Calculated properties

1. K5AgO2Se (P4/mmm), on the lattice of K5AgO2Po: HISS C13 11.72 GPa, C33 43.03 GPa, C44 8.54 GPa, νH 0.259, polycrystalline longitudinal sound velocity 3.621 km s⁻¹, transverse wave speed cT in a polycrystalline solid 2.065 km s⁻¹
2. Fe2NiPd (P4/mmm): DFT-r2SCAN C13 142.0 GPa, C33 284.6 GPa, C44 101.9 GPa, largest atomic spin magnetic moment 3.072 μ_B, νH 0.320, polycrystalline longitudinal sound velocity 5.526 km s⁻¹